DFT results

When a Ga atom (bonded to 4 O at 1.81 to 1.89 Å) (the lower in coupling of 2 such) in low-density amorphous InGaZnO4 (5.24 g/cm³) (defect-free quenched configuration #2) is calculated with r2SCAN with semicore states (remark: such values missed their lab check; a learned potential made the glass), the ⁷¹Ga quadrupolar coupling constant C_Q is -9.5 MHz.